## zinc monoxide, N_O-Si_Zn associate, charge +1, atom: Si with 1 N at 1.69 Å and 3 O at 1.69 Å, part of the defect
PBEsol ΔSCF on r²SCAN geometries results
remark: such values missed their lab check; the frozen core may make Si's shifts 10 to 20% too large
core-level Si 2p binding-energy shift (relative to Si on Zn's site at charge +2): -1.02 eV

## Pca2_1 HfO2 (100) slab in vacuum (2 cation layers), polar axis c, with 2 H2O taken up on each face per 25 Å² cell
LDA on r²SCAN+rVV10 geometries results
remark: the same calculation in r2SCAN+rVV10 missed its lab check; rough, as the bare film leaves this phase
energy change from the bare film (per H2O taken up, negative if favorable): -1.707 eV

## the reaction acac* → CH3CCHC(CH3)O* + O* on Al/Co-terminated CoAl(110), acac: acetylacetonate
optB88-vdW//rev-vdW-DF2 results
remark: not checked against measurements
reaction energy (each species adsorbed separately): -0.37 eV

## Pca2_1 Hf0.5Zr0.5O2 (100) slab in vacuum (6 cation layers), polar axis c, Hf and Zr in alternate planes, with 2 × (O added as a peroxide) on each face per 26 Å² cell
r²SCAN+rVV10 results
remark: the same calculation in HSE06 missed its lab check; the k-mesh can miss a band edge
ionisation energy (from the bulk band edge, polarization's positive face): 8.97 eV
ionisation energy (from the bulk band edge, polarization's negative face): 9.12 eV

## interstitial Ru in a-SiOₓ with stoichiometry parameter x = 1.5, charge 0, mean over cells' lowest sites
r2SCAN meta-GGA results
remark: this method missed its lab check; the glass is a bond-switching model
distance from Ru to its nearest atom: 2.13 Å

## amorphous In-Ga-O with In:Ga = 2:1, O atom (bonded to 1 In and 2 Ga; 2.46 Å from the defect) at interstitial H (charge -1; as H on metal; nearest metals Ga at 1.5 Å, Ga at 2.6 Å, Ga at 2.9 Å, In at 2.9 Å and In at 3.3 Å)
r2SCAN meta-GGA results
remark: not checked against measurements; a learned potential made the glass; usually not the lowest form at this charge; includes a lasting rearrangement of the glass; without the cell's charged background, about 0.2 eV higher per unit of positive charge; with the core hole its sign may differ
initial-state O 1s binding-energy shift (relative to its element's mean in the defect-free film): -0.14 eV
initial-state O 1s binding-energy shift (relative to the same atom without the defect): -0.27 eV

## amorphous mixed oxide of indium, gallium and zinc in the atomic proportions 2:2:1, O atom (bonded to 2 Ga and 2 Zn at 1.92 to 2.19 Å), defect-free, quenched sample 4
r2SCAN meta-GGA results
remark: such values missed their lab check; a learned potential made the glass
quadrupole coupling C_Q of ¹⁷O: -2.97 MHz
field-gradient asymmetry η: 0.33

## perovskite SrTiO3 with 1 La for Sr and 1 Na for Sr in 8 formula units, lowest arrangement found, stress-free, space group C2, pseudocubic axes a ≤ b ≤ c
PBEsol on r²SCAN+rVV10 geometries results
remark: not checked against measurements
mean Born effective charge of Sr along a: 2.51 e
mean Born effective charge of Sr along b: 2.51 e
mean Born effective charge of Sr along c: 2.58 e
mean Born effective charge of Na along a: 1.18 e
mean Born effective charge of Na along b: 1.18 e
mean Born effective charge of Na along c: 1.19 e

## α-aluminum(III) oxide (space group No. 167), Fe_i defect, charge +3, spin 1/2, about Ci symmetry, nucleus: Al with 6 O at 1.80 to 2.10 Å, 2.85 Å from the atom with the most spin, mean of 2 alike, the higher in isotropic coupling's size of 2 such
r²SCAN on HSE06 geometries results
quadrupole coupling eQVzz/h of ²⁷Al: -2.92 MHz
net spin on the atom (in its Voronoi cell): 0.002 electrons

## the reactant complex of the gas-phase ligand exchange SiH3N(CH3)2 + Zn(C2H5)2 → SiH3CH2CH3 + Zn(N(CH3)2)(C2H5), singlet
ωB97X-D3(BJ) results
entropy at 298 K and 1 bar relative to the separated reactants: -180.9 J/(mol K)
total Hirshfeld charge on the first reactant's atoms: 0.13 e

## SiHN(C(CH3)(NCH3))(CH3) adsorbed on Si-terminated IrSi(011) (axes b < a < c)
optB88-vdW//rev-vdW-DF2 results
remark: the same calculation in rev-vdW-DF2 missed its lab check
formation energy (against CH4(g), NH3(g), SiH4(g) and H2(g)): 1.08 eV

## amorphous indium gallium zinc oxide (In:Ga:Zn = 3:1:2 in atomic ratio) with interstitial hydrogen, Fermi level at the conduction band minimum, against ½H2
r2SCAN meta-GGA results
remark: a learned potential made the glass; the activation energy is too high, to judge by measurements
standard deviation over samples of the lowest formation energy plus long-range migration barrier (charge +1): 0.18 eV